| Crystal | Space group | Functional | Result |
|---|---|---|---|
| Ca9Ge | P-31m | DFT (r2SCAN) | cell volume per atom 41.2 Å3/atom |
| KCuF4 | P-62m | DFT (r2SCAN) | ΔHf -2.19 eV atom⁻¹ |